DFT results

| Formula | Symmetry | Case | Method | Remark | Result |
|---|---|---|---|---|---|
| GaNbO4 | C2/m | interstitial H | HSE06 | - | trap level E_t − E_v (+1/0) 4.13 eV; trap depth E_c − E_t (+1/0) 0.99 eV; trap level E_t − E_v (0/−1) 4.55 eV; trap depth E_c − E_t (0/−1) 0.57 eV |
| Ti2Ni2AlBi | I-42d | Te on Bi's site | HSE06 | - | trap level E_t − E_v (+1/0) 0.65 eV; trap depth E_c − E_t (+1/0) 0.01 eV |
| cubic gallium(III) arsenide | - | vacancy-S pair (VAs–SAs) | r2SCAN | the host may rearrange around S_As–v_As(0); S_As–v_As(-1) can rearrange into a lower defect; the host may rearrange around S_As–v_As(-1); S_As–v_As can rearrange into a lower defect | trap level E_t − E_v (0/−1) 1.02 eV |
| silicon-I | - | Se-As pair (SeSi–AsSi) | HSE06 | at or just beyond a band edge in HSE06 | trap level E_t − E_v (+2/+1) -0.04 eV; trap depth E_c − E_t (+2/+1) 1.19 eV |
| Be1 P4 Si2 Zn1 | I-4 | Si on the Be site (SiBe) | r²SCAN with HSE06 band edges | further charges may be stable | trap level E_t − E_v (+2/+1) 1.40 eV; trap depth E_c − E_t (+2/+1) 0.57 eV |
| Ag1 Ba1 F1 Te1 | P4/nmm | F on the Te site (FTe) | r²SCAN+rVV10 with HSE06 band edges | further charges may be stable | trap level E_t − E_v (+1/−1) 0.78 eV; trap depth E_c − E_t (+1/−1) 1.74 eV; trap level E_t − E_v (−1/−2) 2.50 eV; trap depth E_c − E_t (−1/−2) 0.02 eV |
| Be1 S4 Zn3 | I-42m | Be monovacancy (VBe) | HSE06 | further charges may be stable | trap level E_t − E_v (+2/0) 0.56 eV; trap depth E_c − E_t (+2/0) 3.44 eV; trap level E_t − E_v (0/−2) 1.18 eV; trap depth E_c − E_t (0/−2) 2.82 eV |
| BGO (BGO) | - | Ni-on-Ge substitution (NiGe) | HSE06 | - | trap level E_t − E_v (−2/−3) 4.72 eV; trap depth E_c − E_t (−2/−3) 0.24 eV |
| O9 Sr3 W2 | C2/c | N-on-O substitution (NO), 8f site at (0.16, 0.01, 0.41) | r²SCAN with HSE06 band edges | further charges may be stable | trap level E_t − E_v (+3/−1) 2.04 eV; trap depth E_c − E_t (+3/−1) 2.25 eV |
| Au1 Na2 Sb1 | Cmcm | Na monovacancy (VNa) | r²SCAN+rVV10 with HSE06 band edges | - | trap level E_t − E_v (0/−1) 0.01 eV; trap depth E_c − E_t (0/−1) 0.65 eV |
| HfV2O7 (hafnium pyrovanadate) | Pa-3 | Nb-on-Hf substitution (Nb_Hf) | HSE06 | - | trap level E_t − E_v (+1/0) 3.27 eV; trap depth E_c − E_t (+1/0) 0.87 eV |
| sulvanite Cu3NbS4 | P-43m | interstitial H | r²SCAN with HSE06 band edges | - | trap level E_t − E_v (+1/0) 1.55 eV; trap depth E_c − E_t (+1/0) 1.07 eV; trap level E_t − E_v (0/−1) 1.75 eV; trap depth E_c − E_t (0/−1) 0.88 eV |
| O6 Sc1 Y3 | R-3 | Cl-on-O substitution (ClO), 18f site at (0.03, 0.21, 0.4) | HSE06 | - | trap level E_t − E_v (+1/0) 5.37 eV; trap depth E_c − E_t (+1/0) 0.82 eV; trap level E_t − E_v (0/−1) 5.71 eV; trap depth E_c − E_t (0/−1) 0.48 eV |
| ordered ZnSiSb0.5As1.5 | C2 | Sb monovacancy (VSb) | HSE06 | - | trap level E_t − E_v (0/−1) 0.40 eV; trap depth E_c − E_t (0/−1) 0.98 eV |
| HfO2 (hafnia) | Pca2_1 | Hf monovacancy (VHf) | HSE06 | v_Hf(-4) may not be converged; v_Hf can rearrange into a lower defect | trap level E_t − E_v (−2/−4) 1.99 eV; trap depth E_c − E_t (−2/−4) 4.10 eV |
| chalcopyrite copper indium telluride | - | Sn-on-In substitution (SnIn) | r²SCAN+rVV10 with HSE06 band edges | - | trap level E_t − E_v (+1/0) 0.64 eV; trap depth E_c − E_t (+1/0) 0.38 eV; trap level E_t − E_v (0/−1) 0.98 eV; trap depth E_c − E_t (0/−1) 0.04 eV |